Simulation summary

crystal	space group	functional	result
tetragonal CaB$_{2}$C$_{2}$(101)	I4/mcm, #140	r2SCAN+rVV10	IE (semilocal DFT) 4.45 eV; semilocal electron affinity χ = E$_{vac}$ − E$_{C}$ 3.84 eV
orthorhombic Sc$_{6}$Pt$_{5}$	Immm, #71	r2SCAN+rVV10	magnetic moment 0.00 μB/atom
tetragonal TaNb$_{2}$O$_{6}$	P4$_{2}$/mnm, #136	r²SCAN	magnetic moment 0.00 μB/atom
monoclinic Y$_{2}$GaSn(012)	P2$_{1}$/m, #11	GGA-PBEsol	surface formation energy 1.09 J m-2